{"compound": "Pd12InSn3", "space_group": "P4/mmm", "method": "DFT (r2SCAN)", "reflectance at a wavelength of 450 nm [%]": 63, "reflectance at a wavelength of 550 nm [%]": 66, "reflectance at a wavelength of 633 nm [%]": 67, "reflectance at a wavelength of 650 nm [%]": 68}
{"compound": "FePt4", "space_group": "I4/m", "method": "DFT (r2SCAN)", "reflectance at a wavelength of 450 nm [%]": 67, "reflectance at a wavelength of 550 nm [%]": 69, "reflectance at a wavelength of 633 nm [%]": 70, "reflectance at a wavelength of 650 nm [%]": 71}
{"compound": "Al3Au2HfIrTi2", "space_group": "Amm2", "method": "DFT (r2SCAN)", "reflectance at a wavelength of 450 nm [%]": 50, "reflectance at a wavelength of 550 nm [%]": 52, "reflectance at a wavelength of 633 nm [%]": 56, "reflectance at a wavelength of 650 nm [%]": 56}
{"compound": "Sr2MgRh3Zn4", "space_group": "P-4m2", "method": "DFT (r2SCAN)", "reflectance at a wavelength of 450 nm [%]": 52, "reflectance at a wavelength of 550 nm [%]": 58, "reflectance at a wavelength of 633 nm [%]": 58, "reflectance at a wavelength of 650 nm [%]": 59}
{"compound": "Cu2PdZr2", "space_group": "P4/mbm", "method": "DFT (r2SCAN)", "reflectance at a wavelength of 450 nm [%]": 47, "reflectance at a wavelength of 550 nm [%]": 41, "reflectance at a wavelength of 633 nm [%]": 52, "reflectance at a wavelength of 650 nm [%]": 53}
{"compound": "BeNi2Si2", "space_group": "P-3m1", "method": "DFT (r2SCAN)", "reflectance at a wavelength of 450 nm [%]": 46, "reflectance at a wavelength of 550 nm [%]": 40, "reflectance at a wavelength of 633 nm [%]": 40, "reflectance at a wavelength of 650 nm [%]": 40}
{"compound": "AsC2Hf4Zn", "space_group": "P-6m2", "method": "DFT (r2SCAN)", "reflectance at a wavelength of 450 nm [%]": 37, "reflectance at a wavelength of 550 nm [%]": 38, "reflectance at a wavelength of 633 nm [%]": 35, "reflectance at a wavelength of 650 nm [%]": 34}
{"compound": "AuCaSi3Sr", "space_group": "Fmmm", "method": "DFT (r2SCAN)", "reflectance at a wavelength of 450 nm [%]": 47, "reflectance at a wavelength of 550 nm [%]": 42, "reflectance at a wavelength of 633 nm [%]": 39, "reflectance at a wavelength of 650 nm [%]": 39}